First-principles data

1. 2H-cuprous aluminate (P63/mmc), temperature: 300: r2SCAN r2SCAN-BTE phonon thermal conductivity at 300 K, maximised over all directions 80.10 W m-1 K-1, directionally averaged lattice thermal conductivity κl at 300 K for a monoisotopic composition (Peierls–Boltzmann equation, r2SCAN) 64.75 W m-1 K-1, 4-phonon to total scattering rate ratio for heat-carrying modes (phonon BTE, r2SCAN, 300 K) 7.7 %, thermal-conductivity-weighted median phonon mean free path at 300 K from r2SCAN BTE calculations 78.4 nm, κL along a at 300 K (BTE, r2SCAN) 55.58 W m-1 K-1, lattice thermal cond. κ_latt ∥ b (T = 300 K, r2SCAN, Boltzmann eq.) 55.58 W m-1 K-1; vs measured: CuAlO2 (delafossite, R-3m): thermal conductivity = 3.5 W/(m K) (298 K, bulk material)
2. AgAlSeS (Cc): a model fitted to full electron-phonon transport (PBEsol, on bands fitted to HSE06's, with spin-orbit coupling) (remark: not converged) optimal orientation-averaged p-type S²σ from a model fitted to full e-ph matrix elements 8.0 μW/(cm K²)
3. α-sodium azide: r2SCAN calculated density 1.93 g/cc, E_hull (compound itself excluded from the hull) -20 meV/atom, cohesive energy of the solid 3.99 eV/atom; vs measured: NaN3 (hexagonal, R-3m): density = 1.853 g/cm³
4. D022-TiGa3 (I4/mmm): r2SCAN magnetization M 0.0 μ_B/atom
5. Ba2Ni2Cu (P63mc): r2SCAN with the coupling to phonons γ (r2SCAN, with SOC correction if any) 9.85 mJ/(mol K²)
6. aluminum antimonate (I41md): QSGW with the vertex bandgap Eg (QSGW + vertex) 5.10 eV, lowest direct QP bandgap (QSGW incl. vertex correction) 5.10 eV
7. CuMgS2 (R3m): r2SCAN smallest principal value of ħω_p 2.26 eV, second-highest principal plasma energy divided by the highest 1, fraction of incident solar radiation absorbed by a flat surface 57 %, light transmittance τv of a layer of thickness 10 nm under daylight illumination 94 %, localized surface plasmon resonance quality factor −ε1/ε2 at 633 nm 0.00, R(633 nm) 23 %
8. CsNa3Ga4Sb16 (Pm): HSE06 computed smallest valence-to-conduction band separation at the same k-point 0.72 eV
9. BeBPS (Pmn21): HSE06 mean atomic volume 13 Å³/atom
10. LiPdH3 (Pm-3m): r2SCAN magnetization M 0.0 μ_B/atom
11. YScAl2O6 (P-3m1): r2SCAN computed smallest valence-to-conduction band separation at the same k-point 5.00 eV
12. (111)-oriented PbTe3 surface (P4/mmm): r2SCAN+rVV10 vacuum work function 4.4 eV